O vacancy near the interface of SiO$_2$ on Si$_{0.75}$Ge$_{0.25}$(001) strained to Si, 0.1 Å into the amorphous SiO2 from interface 1, total charge 0, reaction: Si-Si + H2 → Si-H + H-Si by r2SCAN + transition-state theory with a kT/h prefactor (remark: one path at one site in one model; not checked against measurements) → log10 of the zero-point-corrected forward rate per second (at 125 °C) -14.2, log10 of the zero-point-corrected forward rate per second (at 400 °C) -2.9, log10 of the zero-point-corrected reverse rate per second (at 125 °C) -19.9, log10 of the zero-point-corrected reverse rate per second (at 400 °C) -6.3
non-defect In-O bond near the interface of a-In$_3$GaZn$_2$O$_8$ covered by a-HfO$_2$, 2.3 Å into the amorphous In3GaZn2O8 from interface 1, total charge 0, reaction: In-O + H2 → In-H + H-O by RPBE + transition-state theory with a kT/h prefactor (remark: one path at one site in one model; the bonds that change differ from those named; not checked against measurements) → log10 of the zero-point-corrected forward rate per second (at 125 °C) -1.0, log10 of the zero-point-corrected forward rate per second (at 400 °C) 4.9, log10 of the zero-point-corrected reverse rate per second (at 125 °C) 6.8, log10 of the zero-point-corrected reverse rate per second (at 400 °C) 9.6
O vacancy near the interface of SiO$_2$ on both polar faces of 4H-SiC, 0.4 Å into the amorphous SiO2 from interface 2, the C face, (000-1), of 4H-SiC against SiO2, total charge +1, reaction: among the atoms of Si-H-C, a step that breaks C-H and forms C-Si and O-H by HSE06 + transition-state theory with a kT/h prefactor (remark: one path at one site in one model; a more direct path may be much lower; not checked against measurements) → log10 of the zero-point-corrected forward rate per second (at 125 °C) -6.3, log10 of the zero-point-corrected forward rate per second (at 400 °C) 1.8
Si dangling bond backed by two Si and one Ge near the interface of the HfO$_2$/SiO$_2$ stack on Si$_{0.75}$Ge$_{0.25}$(001) strained to Si, 0.4 Å into the Si0.75Ge0.25 from interface 1, the upper (001) face of Si0.75Ge0.25 against SiO2, total charge +1, reaction: Si-H + H in a bond of the channel → bare Si + H2 by HSE06 + transition-state theory with a kT/h prefactor (remark: one path at one site in one model; the reactants have a lower arrangement; this method missed its lab check) → log10 of the zero-point-corrected forward rate per second (at 125 °C) 3.1, log10 of the zero-point-corrected forward rate per second (at 400 °C) 7.4
unsaturated bond on a Si atom bonded to three N atoms, close to the interface of Si$_3$N$_4$ on the polar faces of GaN, 5.1 Å into the amorphous Si3N4 from interface 2, the N face, (000-1), of GaN against Si3N4, total charge 0, reaction: Si• + NH3 → Si-NH2 + H by RPBE + transition-state theory with a kT/h prefactor (remark: one path at one site in one model; the bonds that change differ from those named; the released atom ends up bonded, not free; a carrier stays in the bands, so the reacting atoms have another charge; not checked against measurements) → log10 of the zero-point-corrected forward rate per second (at 125 °C) 7.3, log10 of the zero-point-corrected forward rate per second (at 400 °C) 9.8, log10 of the zero-point-corrected reverse rate per second (at 125 °C) 7.4, log10 of the zero-point-corrected reverse rate per second (at 400 °C) 9.9
vacant O site near the boundary between non-crystalline SiO$_2$ and non-crystalline InGaZnO$_4$ (model 2), 3.2 Å into the amorphous InGaZnO4 from interface 1, total charge +1, reaction: H in the O vacancy → the vacancy + H on a nearby anion by HSE06 + transition-state theory with a kT/h prefactor (remark: one path at one site in one model; an end point may not be fully relaxed; not checked against measurements) → log10 of the zero-point-corrected forward rate per second (at 125 °C) -2.8, log10 of the zero-point-corrected forward rate per second (at 400 °C) 3.9, log10 of the zero-point-corrected reverse rate per second (at 125 °C) 9.2, log10 of the zero-point-corrected reverse rate per second (at 400 °C) 11.0
Si(001)/Si$_2$N$_2$O system, Si dangling bond (backed by three Si, a centre of the Pb family) near the interface, 0.8 Å into the Si from interface 1, total charge 0, reaction: Si-H → H in one of that atom's back bonds by HSE06 + transition-state theory with a kT/h prefactor (remark: one path at one site in one model; this method missed its lab check) → log10 of the zero-point-corrected forward rate per second (at 125 °C) -8.6, log10 of the zero-point-corrected forward rate per second (at 400 °C) 0.4
Si dangling-bond defect of the N_2O≡Si type near the interface of Si$_4$O$_5$N$_2$ on Si(001), 1.9 Å into the amorphous Si4O5N2 from interface 1, total charge 0, reaction: Si• + HF → Si-F + H by r2SCAN+rVV10 + transition-state theory with a kT/h prefactor (remark: one path at one site in one model; the bonds that change differ from those named; the released atom ends up bonded, not free; may include a change elsewhere in the stack; not checked against measurements) → log10 of the zero-point-corrected forward rate per second (at 125 °C) 2.6, log10 of the zero-point-corrected forward rate per second (at 400 °C) 7.1
oxygen vacancy near the a-Al$_2$O$_3$/a-InGaZn$_4$O$_7$ interface, 1.0 Å into the amorphous InGaZn4O7 from interface 1, total charge +2, reaction: H in the O vacancy + H on a nearby anion → the vacancy + H2 by r2SCAN + transition-state theory with a kT/h prefactor (remark: one path at one site in one model; not checked against measurements) → log10 of the zero-point-corrected forward rate per second (at 125 °C) 4.7, log10 of the zero-point-corrected forward rate per second (at 400 °C) 8.3, log10 of the zero-point-corrected reverse rate per second (at 125 °C) 5.4, log10 of the zero-point-corrected reverse rate per second (at 400 °C) 8.7
a Ge dangling bond (backed by two Ge and one O) near the interface of SiO2 on Ge(001), 0.6 Å into the Ge from interface 1, total charge 0, reaction: Ge-H → bare Ge + H in a nearby bond by HSE06 + transition-state theory with a kT/h prefactor (remark: one path at one site in one model; not checked against measurements) → log10 of the zero-point-corrected forward rate per second (at 125 °C) -10.8, log10 of the zero-point-corrected forward rate per second (at 400 °C) -0.9, log10 of the zero-point-corrected reverse rate per second (at 125 °C) 5.5, log10 of the zero-point-corrected reverse rate per second (at 400 °C) 8.8
dangling bond on an N atom bonded to two Si, near Si$_3$N$_4$/polar-Al$_{0.25}$Ga$_{0.75}$N interfaces, 2.7 Å into the amorphous Si3N4 from interface 1, the metal face, (0001), of Al0.25Ga0.75N against Si3N4, total charge 0, reaction: N-H → bare N + H on a nearby anion by HISS + transition-state theory with a kT/h prefactor (remark: one path at one site in one model; not checked against measurements) → log10 of the zero-point-corrected forward rate per second (at 125 °C) 0.1, log10 of the zero-point-corrected forward rate per second (at 400 °C) 5.6, log10 of the zero-point-corrected reverse rate per second (at 125 °C) 10.7, log10 of the zero-point-corrected reverse rate per second (at 400 °C) 11.8
oxygen vacancy near the a-HfO$_2$/a-In$_2$O$_3$ interface, 6.5 Å into the amorphous In2O3 from interface 2, total charge +1, reaction: H in the O vacancy → the vacancy + H on a nearby anion by HISS + transition-state theory with a kT/h prefactor (remark: one path at one site in one model; not checked against measurements) → log10 of the zero-point-corrected forward rate per second (at 125 °C) -9.3, log10 of the zero-point-corrected forward rate per second (at 400 °C) 0.0, log10 of the zero-point-corrected reverse rate per second (at 125 °C) -14.7, log10 of the zero-point-corrected reverse rate per second (at 400 °C) -3.2
N vacancy near the SiO$_2$/GaN interface, polar faces of GaN, 1.3 Å into the GaN from interface 1, the Ga face, (0001), of GaN against SiO2, total charge +1, reaction: the N vacancy + H2 → 2 H on its cations by HSE06 + transition-state theory with a kT/h prefactor (remark: one path at one site in one model; not checked against measurements) → log10 of the zero-point-corrected forward rate per second (at 125 °C) -3.8, log10 of the zero-point-corrected forward rate per second (at 400 °C) 3.3, log10 of the zero-point-corrected reverse rate per second (at 125 °C) -11.4, log10 of the zero-point-corrected reverse rate per second (at 400 °C) -1.3
Si2=N• dangling bond near the Si$_3$N$_4$/Si(001) interface, 0.0 Å into the Si from interface 2, total charge +1, reaction: among the atoms of N-H + H in a bond of the channel, a step that breaks Si-H and Si-H and forms Si-Si and N-H by HISS + transition-state theory with a kT/h prefactor (remark: one path at one site in one model; a more direct path may be much lower; the reactants have a lower arrangement; the same calculation in HSE06 missed its lab check) → log10 of the zero-point-corrected forward rate per second (at 125 °C) 5.4, log10 of the zero-point-corrected forward rate per second (at 400 °C) 8.7
an O vacancy near the interface of amorphous Al2O3 on bixbyite In2O3(001), 0.1 Å into the bixbyite In2O3 from interface 2, total charge +1, reaction: H in the O vacancy → the vacancy + H on a nearby anion by r2SCAN + transition-state theory with a kT/h prefactor (remark: one path at one site in one model; may include a change elsewhere in the stack; not checked against measurements) → log10 of the zero-point-corrected forward rate per second (at 125 °C) -5.1, log10 of the zero-point-corrected forward rate per second (at 400 °C) 2.5, log10 of the zero-point-corrected reverse rate per second (at 125 °C) -8.7, log10 of the zero-point-corrected reverse rate per second (at 400 °C) 0.4
dangling bond on a germanium atom with two Ge and one O nearest neighbors, in the vicinity of the GeO$_2$/Ge(001) interface, 0.9 Å into the Ge from interface 1, total charge +1, reaction: Ge-H + H on an anion → bare Ge + H2 by HISS + transition-state theory with a kT/h prefactor (remark: one path at one site in one model; the reactants have a lower arrangement; not checked against measurements) → log10 of the zero-point-corrected forward rate per second (at 125 °C) 1.6, log10 of the zero-point-corrected forward rate per second (at 400 °C) 6.5
O vacancy near the HfO$_2$/SiO$_2$/Si$_{0.5}$Ge$_{0.5}$(001) interface (Si$_{0.5}$Ge$_{0.5}$ strained to Si), 0.3 Å into the Si0.5Ge0.5 from interface 1, the upper (001) face of Si0.5Ge0.5 against SiO2, total charge 0, reaction: Si-Si + H2 → Si-H + H-Si by r2SCAN+rVV10 + transition-state theory with a kT/h prefactor (remark: one path at one site in one model; not checked against measurements) → log10 of the zero-point-corrected forward rate per second (at 125 °C) -16.5, log10 of the zero-point-corrected forward rate per second (at 400 °C) -4.3, log10 of the zero-point-corrected reverse rate per second (at 125 °C) -4.6, log10 of the zero-point-corrected reverse rate per second (at 400 °C) 2.8
an O dangling bond (backed by two Hf) near the interface of amorphous HfO2 on monolayer WSe2, 1.5 Å into the amorphous HfO2 from interface 1, total charge 0, reaction: O-H + H′2 → O-H′ + HH′ by RPBE + transition-state theory with a kT/h prefactor (remark: one path at one site in one model; not checked against measurements) → log10 of the zero-point-corrected forward rate per second (at 125 °C) -29.8, log10 of the zero-point-corrected forward rate per second (at 400 °C) -12.1, log10 of the zero-point-corrected reverse rate per second (at 125 °C) -29.4, log10 of the zero-point-corrected reverse rate per second (at 400 °C) -11.9
near-interface indium dangling bond (backed by two phosphorus atoms and one oxygen atom) in a stack of HfO$_2$ on indium-terminated InP(001), 0.9 Å into the InP from interface 2, the lower cation-terminated (001) face of InP against HfO2, total charge 0, reaction: In• + H2 → In-H + H by HISS + transition-state theory with a kT/h prefactor (remark: one path at one site in one model; the dangling bond's spin starts on another atom; the released atom ends up bonded, not free; not checked against measurements) → log10 of the zero-point-corrected forward rate per second (at 125 °C) -10.0, log10 of the zero-point-corrected forward rate per second (at 400 °C) -0.4, log10 of the zero-point-corrected reverse rate per second (at 125 °C) 4.0, log10 of the zero-point-corrected reverse rate per second (at 400 °C) 7.8
nitrided SiO2 on Si(001), Si dangling bond (backed by three Si, a centre of the Pb family) near the interface, 1.0 Å into the Si from interface 1, total charge 0, reaction: Si• + H2 → Si-H + H by HISS + transition-state theory with a kT/h prefactor (remark: one path at one site in one model; the released atom ends up bonded, not free; the same calculation in HSE06 missed its lab check) → log10 of the zero-point-corrected forward rate per second (at 125 °C) 9.4, log10 of the zero-point-corrected forward rate per second (at 400 °C) 11.1, log10 of the zero-point-corrected reverse rate per second (at 125 °C) 10.2, log10 of the zero-point-corrected reverse rate per second (at 400 °C) 11.5
non-defect Ga-O bond near the interface of a-InGaZnO$_4$ covered by a-Al$_2$O$_3$, 2.3 Å into the amorphous InGaZnO4 from interface 1, total charge 0, reaction: among the atoms of Ga-O + HF, a step that breaks Ga-O and O-H and forms O-H by RPBE + transition-state theory with a kT/h prefactor (remark: one path at one site in one model; a more direct path may be much lower; not checked against measurements) → log10 of the zero-point-corrected forward rate per second (at 125 °C) 7.8, log10 of the zero-point-corrected forward rate per second (at 400 °C) 10.1, log10 of the zero-point-corrected reverse rate per second (at 125 °C) 7.6, log10 of the zero-point-corrected reverse rate per second (at 400 °C) 10.0
a regular Zn-O bond near the interface of amorphous HfO2 on amorphous InGaZnO4, 0.4 Å into the amorphous HfO2 from interface 1, total charge 0, reaction: among the atoms of Zn-O + HF, a step that breaks Ga-O, Ga-O, Zn-O, Zn-O, O-H, Hf-O and Hf-O and forms Zn-O, O-H and Hf-O by HSE06 + transition-state theory with a kT/h prefactor (remark: one path at one site in one model; a more direct path may be much lower; more than one step, with one saddle converged; not checked against measurements) → log10 of the zero-point-corrected forward rate per second (at 125 °C) -11.0, log10 of the zero-point-corrected forward rate per second (at 400 °C) -1.0, log10 of the zero-point-corrected reverse rate per second (at 125 °C) -14.4, log10 of the zero-point-corrected reverse rate per second (at 400 °C) -3.0
oxygen vacancy near the a-Al$_2$O$_3$/a-In$_3$GaZn$_2$O$_8$ interface, 0.4 Å into the amorphous Al2O3 from interface 1, total charge +1, reaction: H in the O vacancy → the vacancy + H on a nearby anion by r2SCAN + transition-state theory with a kT/h prefactor (remark: one path at one site in one model; not checked against measurements) → log10 of the zero-point-corrected forward rate per second (at 125 °C) -12.8, log10 of the zero-point-corrected forward rate per second (at 400 °C) -2.1, log10 of the zero-point-corrected reverse rate per second (at 125 °C) 3.6, log10 of the zero-point-corrected reverse rate per second (at 400 °C) 7.7
unsaturated bond on a Ga atom bonded to three N atoms, close to the interface of SiO$_2$ on the polar faces of Al$_{0.25}$Ga$_{0.75}$N, 0.6 Å into the Al0.25Ga0.75N from interface 1, the metal face, (0001), of Al0.25Ga0.75N against SiO2, total charge 0, reaction: among the atoms of Ga• + HF, a step that breaks O-H and forms O-H by r2SCAN + transition-state theory with a kT/h prefactor (remark: one path at one site in one model; a more direct path may be much lower; more than one step, with one saddle converged; the reactants have a lower arrangement; not checked against measurements) → log10 of the zero-point-corrected forward rate per second (at 125 °C) 2.6, log10 of the zero-point-corrected forward rate per second (at 400 °C) 7.0
an As dangling bond (backed by one As, one Ga and one In) near the interface of Al2O3 on As-terminated In0.5Ga0.5As(001), 1.3 Å into the In0.5Ga0.5As from interface 1, the upper As-terminated (001) face of In0.5Ga0.5As against Al2O3, total charge +1, reaction: As-H + H in a bond of the channel → bare As + H2 by r2SCAN + transition-state theory with a kT/h prefactor (remark: one path at one site in one model; the bonds that change differ from those named; the reactants have a lower arrangement; a lower spin state wasn't relaxed; not checked against measurements) → log10 of the zero-point-corrected forward rate per second (at 125 °C) -5.9, log10 of the zero-point-corrected forward rate per second (at 400 °C) 2.0
near-interface indium dangling bond (backed by two phosphorus atoms and one oxygen atom) in a stack of Al$_2$O$_3$ on indium-terminated InP(001), 0.5 Å into the InP from interface 1, the upper cation-terminated (001) face of InP against Al2O3, total charge 0, reaction: In• + H2 → In-H + H by RPBE + transition-state theory with a kT/h prefactor (remark: one path at one site in one model; the released atom ends up bonded, not free; not checked against measurements) → log10 of the zero-point-corrected forward rate per second (at 125 °C) -2.3, log10 of the zero-point-corrected forward rate per second (at 400 °C) 4.2
three-coordinated Si defect (2 × Si, 1 × O neighbors) near the interface of Si(001) with a SiO$_2$/HfO$_2$ stack, SiO$_2$ next to the Si, 0.6 Å into the Si from interface 1, the upper (001) face of Si against SiO2, total charge 0, reaction: Si• + HCl → Si-Cl + H by HSE06 + transition-state theory with a kT/h prefactor (remark: one path at one site in one model; the released atom ends up bonded, not free; not checked against measurements) → log10 of the zero-point-corrected forward rate per second (at 125 °C) 8.3, log10 of the zero-point-corrected forward rate per second (at 400 °C) 10.4
Ga dangling bond back-bonded to three N atoms near the Al$_2$O$_3$/Al$_{0.25}$Ga$_{0.75}$N(0001) interface, 0.9 Å into the Al0.25Ga0.75N from interface 1, the Ga face, (0001), of Al0.25Ga0.75N against Al2O3, total charge 0, reaction: Ga-H + H2O → Ga-OH + H2 by HISS + transition-state theory with a kT/h prefactor (remark: one path at one site in one model; not checked against measurements) → log10 of the zero-point-corrected forward rate per second (at 125 °C) 4.4, log10 of the zero-point-corrected forward rate per second (at 400 °C) 8.1
an O vacancy near the interface of amorphous HfO2 on amorphous Al2O3, 1.9 Å into the amorphous Al2O3 from interface 1, total charge +2, reaction: H in the O vacancy + H on a nearby anion → the vacancy + H2 by HISS + transition-state theory with a kT/h prefactor (remark: one path at one site in one model; not checked against measurements) → log10 of the zero-point-corrected forward rate per second (at 125 °C) 6.8, log10 of the zero-point-corrected forward rate per second (at 400 °C) 9.5, log10 of the zero-point-corrected reverse rate per second (at 125 °C) 10.9, log10 of the zero-point-corrected reverse rate per second (at 400 °C) 12.0
N dangling bond (backed by three Ga) near the interface of Al$_2$SiO$_5$ on GaN(0001), 1.0 Å into the GaN from interface 2, the N face, (000-1), of GaN against Al2SiO5, total charge 0, reaction: N• + H2 → N-H + H by LC-ωPBE + transition-state theory with a kT/h prefactor (remark: one path at one site in one model; not checked against measurements) → log10 of the zero-point-corrected forward rate per second (at 125 °C) 9.4, log10 of the zero-point-corrected forward rate per second (at 400 °C) 11.1, log10 of the zero-point-corrected reverse rate per second (at 125 °C) 2.8, log10 of the zero-point-corrected reverse rate per second (at 400 °C) 7.1
Ge3≡Ge• dangling bond near the Al$_2$O$_3$/Ge(001) interface, 0.6 Å into the Ge from interface 2, the lower (001) face of Ge against Al2O3, total charge 0, reaction: Ge• + H2 → Ge-H + H by HISS + transition-state theory with a kT/h prefactor (remark: one path at one site in one model; the released atom ends up bonded, not free; an end point may not be fully relaxed; not checked against measurements) → log10 of the zero-point-corrected forward rate per second (at 125 °C) -2.3, log10 of the zero-point-corrected forward rate per second (at 400 °C) 4.1
V_O near the amorphous-Al$_2$O$_3$/ZnO(11$\bar{2}$0) interface, 3.8 Å into the ZnO from interface 1, total charge +1, reaction: H in the O vacancy → the vacancy + H on a nearby anion by HISS + transition-state theory with a kT/h prefactor (remark: one path at one site in one model; not checked against measurements) → log10 of the zero-point-corrected forward rate per second (at 125 °C) -16.2, log10 of the zero-point-corrected forward rate per second (at 400 °C) -4.1